- Fe2VTe4 in C2/m: r²SCAN Fe 3d PDOS at E_F (states/eV/Fe atom) 0.58, V 3d PDOS at E_F (states/eV/V atom) 0.72, Te 5s PDOS at E_F (states/eV/Te atom) 0.009, Te 5p PDOS at E_F (states/eV/Te atom) 0.30
- intermetallic Mg3Hf2 in R-3m, No. 166: r²SCAN Hf 5d PDOS at E_F (states/eV/Hf atom) 0.57
- La2Fe2O7 (lanthanum iron oxide) in Fd-3m, No. 227: r²SCAN+U La 5d PDOS at E_F (states/eV/La atom) 0.016, La 4f PDOS at E_F (states/eV/La atom) 0.007, Fe 3d PDOS at E_F (states/eV/Fe atom) 0.17, O 2p PDOS at E_F (states/eV/O atom) 0.21
- intermetallic HfFeAl in Amm2, No. 38: r²SCAN Hf 5d PDOS at E_F (states/eV/Hf atom) 0.71, Fe 3d PDOS at E_F (states/eV/Fe atom) 0.63, Al 3p PDOS at E_F (states/eV/Al atom) 0.18
- Sc8Ta in I4/mmm: r²SCAN Sc 3d PDOS at E_F (states/eV/Sc atom) 0.97, Ta 5d PDOS at E_F (states/eV/Ta atom) 0.67
- intermetallic YMg2Cu9 in P6_3/mmc, No. 194: r²SCAN Y 4d PDOS at E_F (states/eV/Y atom) 0.94, Cu 3d PDOS at E_F (states/eV/Cu atom) 0.10
- Sc4C2AsS in P-6m2, No. 187: r²SCAN Sc 3d PDOS at E_F (states/eV/Sc atom) 0.091, C 2p PDOS at E_F (states/eV/C atom) 0.024, As 4s PDOS at E_F (states/eV/As atom) 0.007, As 4p PDOS at E_F (states/eV/As atom) 0.49, S 3p PDOS at E_F (states/eV/S atom) 0.002
- intermetallic WPd2Cu in P4/mmm, No. 123: r²SCAN W 5d PDOS at E_F (states/eV/W atom) 0.85, Pd 4d PDOS at E_F (states/eV/Pd atom) 0.27, Cu 3d PDOS at E_F (states/eV/Cu atom) 0.13